DFT results

formula, symmetry, theory, bulk modulus [GPa]
In3NAsSb, Cm, GGA-PBEsol, 58